First-principles data

FeMg$_3$O$_4$ (No. 12), double counting: following, kelvin: 600
functional: PBEsol+DMFT at 600 K
relative DMFT spectral weight of the magnetic ions at the poorer gap edge (taken as 0 for no gap or a gap set by a wide band): 87 %

Cl$_6$MnNb (No. 163), double counting: following, kelvin: 600
functional: PBEsol+DMFT at 600 K
relative DMFT spectral weight of the magnetic ions at the poorer gap edge (taken as 0 for no gap or a gap set by a wide band): 0.00 %

Dy$_2$MnO$_6$Tc (No. 14), double counting: following, kelvin: 600
functional: PBEsol+DMFT at 600 K
remark: 4f levels left out
relative DMFT spectral weight of the magnetic ions at the poorer gap edge (taken as 0 for no gap or a gap set by a wide band): 64 %

perovskite O$_3$VY (No. 62), double counting: following, kelvin: 600
functional: r²SCAN+DMFT at 600 K
relative DMFT spectral weight of the magnetic ions at the poorer gap edge (taken as 0 for no gap or a gap set by a wide band): 84 %

Ag2CuRuO4 (P2/m), double counting: following, kelvin: 600
functional: r²SCAN+DMFT at 600 K
relative DMFT spectral weight of the magnetic ions at the poorer gap edge (taken as 0 for no gap or a gap set by a wide band): 0.00 %

MgMo$_2$O$_4$ (No. 227), double counting: following, kelvin: 600
functional: r²SCAN+DMFT at 600 K
relative DMFT spectral weight of the magnetic ions at the poorer gap edge (taken as 0 for no gap or a gap set by a wide band): 0.00 %

Ba$_3$O$_9$Ru$_2$ (No. 167), double counting: following, kelvin: 600
functional: r²SCAN+DMFT at 600 K
relative DMFT spectral weight of the magnetic ions at the poorer gap edge (taken as 0 for no gap or a gap set by a wide band): 0.00 %

MnSiZr (No. 62), double counting: fixed, kelvin: 600
functional: r²SCAN+DMFT at 600 K with a fixed double counting
relative DMFT spectral weight of the magnetic ions at the poorer gap edge (taken as 0 for no gap or a gap set by a wide band): 0.00 %

FeGa$_2$Mn (No. 123), double counting: fixed, kelvin: 600
functional: r²SCAN+DMFT at 600 K with a fixed double counting
relative DMFT spectral weight of the magnetic ions at the poorer gap edge (taken as 0 for no gap or a gap set by a wide band): 0.00 %

iron thiochromite (No. 12), double counting: following, kelvin: 600
functional: r²SCAN+DMFT at 600 K
relative DMFT spectral weight of the magnetic ions at the poorer gap edge (taken as 0 for no gap or a gap set by a wide band): 16 %